{"compound": "orthorhombic LaAuCuPt", "space_group": "Cmc2₁, No. 36", "method": "TM", "remark": "doubtful: it includes the strain energy of another functional's geometry", "formation energy per atom [eV atom⁻¹]": -0.5}
{"compound": "CsCl-type CaHg", "space_group": "Pm3̄m, No. 221", "system": "(110) slab, slab thickness = 10.5 Å", "method": "CHGNet 0.3.0 (machine-learned potential)", "surface energy [J/m^2]": 0.3}
{"compound": "monoclinic Co₂Zr₃Si₄", "space_group": "C2/m, No. 12", "system": "Hf substitutional on Zr (HfZr) (8-fold site), dopant: Hf, 16.7%", "method": "r²SCAN", "unit-cell parameter a [Å]": 9.938, "lattice parameter b [Å]": 3.864, "cell length c [Å]": 7.491, "average nearest-neighbor distance at the 8-coordinate dopant site [Å]": 2.881, "change in average atomic volume [%]": -0.408}
{"compound": "orthorhombic Ba₃SiI₂", "space_group": "Fddd, No. 70", "system": "(010) slab, slab thickness = 6.9 Å", "method": "HISS", "calculated bandgap [eV]": 1.0}
{"compound": "tetragonal FeNi₆Al", "space_group": "P4/mmm, No. 123", "method": "SOGGA11", "D(E) averaged from about 0.4 eV below to about 0.4 eV above EF [states/eV per atom]": 0.913, "spin polarisation of the electronic states near the Fermi level [%]": -24.90, "maximum local spin moment [Bohr magnetons]": 2.675}
{"compound": "Y3AgGa12", "space_group": "P4/mmm", "system": "neutral Ag-on-Y antisite (site 2 of 2), 32-atom cell", "method": "r²SCAN", "D(E) averaged from about 0.4 eV below to about 0.4 eV above EF [states/eV per atom]": 0.346}
{"compound": "Ti2W5C3N4", "space_group": "P3m1", "system": "O substituting for N (site 3 of 4), 8.33% O", "method": "HSE", "D(E) averaged from about 0.4 eV below to about 0.4 eV above EF [states/eV per atom]": 0.259}
{"compound": "CsSnGaF6", "space_group": "P1", "system": "neutral Ga interstitial, 27-atom cell, from the pure elements", "method": "HSE", "remark": "doubtful: it includes the strain energy of another functional's geometry", "E_f [eV]": 2.1}
{"compound": "ZrTiPdIn", "space_group": "P4mm", "system": "(110) surface, 6.4 Å film", "method": "HSE", "E_vac − EF [eV]": 4.1}
{"compound": "tetragonal Cu₂CdO₄", "space_group": "I4₁/a, No. 88", "system": "In substitutional on Cd (InCd), substitution level 1/4", "method": "GGA-PBEsol", "ΔE_sub [eV]": -1.6}
{"compound": "tetragonal GeSiC", "space_group": "I4̄m2, No. 119", "system": "(100) slab, slab thickness = 6.6 Å", "method": "r2SCAN+D3(BJ)", "remark": "doubtful", "E_vac − EF [eV]": 4.5}
{"compound": "orthorhombic NbNiAs", "space_group": "Pnma, No. 62", "system": "(100) slab, slab thickness = 12.5 Å", "method": "r²SCAN", "average nearest-neighbour interatomic distance [Å]": 2.433, "film thickness measured between the outermost atomic centers [Å]": 12.33, "smallest interatomic separation [Å]": 2.237}
{"compound": "tetragonal Hf₄TiCN₄", "space_group": "I4/m, No. 87", "system": "neutral N vacancy defect (VN), 30-atom supercell", "method": "r²SCAN", "D(E) averaged from about 0.4 eV below to about 0.4 eV above EF [states/eV per atom]": 0.330}
{"compound": "VPtSe4", "system": "sheet", "method": "HSEsol", "calculated widest gap in the density of states around EF [eV]": 1.040, "calculated gap between the highest occupied and lowest unoccupied levels [eV]": 1.040, "maximum local spin moment [Bohr magnetons]": 1.310}
{"compound": "rhombohedral RuCo₂Ni", "space_group": "R3m, No. 160", "system": "(112̄0) slab, slab thickness = 7.6 Å", "method": "HSE", "remark": "doubtful: it includes the strain energy of another functional's geometry", "surface energy [J/m^2]": 2.0}
{"compound": "monoclinic Na₂MgZrSe₄", "space_group": "P2/m, No. 10", "system": "neutral Se vacancy defect (VSe) (next to 2 Mg, 3 Na and 1 Zr), 32-atom supercell", "method": "GGA-PBEsol", "remark": "doubtful", "total magnetic moment per cell [Bohr magnetons]": 0.169, "maximum local spin moment [Bohr magnetons]": 0.045}